At the LAK on r2SCAN geometries level, a Ga atom (bonded to 5 O; 2.97 Å from the defect) at interstitial H (charge -1; as a hydroxyl; nearest metals Ga at 2.4 Å, Ga at 2.6 Å, Zn at 2.9 Å, In at 2.9 Å and Zn at 3.0 Å) in am-InGaZnO₄ (remark: such values missed their lab check; a learned potential made the glass; it may ionize in a larger cell; metals trap two of the electrons, and in HSE06 such forms are almost never as stable as charge +1; includes a lasting rearrangement of the glass; the sign means little, as η is near 1) shows a ⁷¹Ga quadrupole coupling constant (C_Q) of 17.3 MHz. At the r2SCAN with semicore states level, a Ga atom (bonded to 5 O at 1.86 to 2.03 Å) in amorphous 2:1:1 indium-gallium-zinc oxide (defect-free, quenched sample 4) (remark: such values missed their lab check; a learned potential made the glass) shows a ⁷¹Ga quadrupole coupling constant (C_Q) of -6.7 MHz.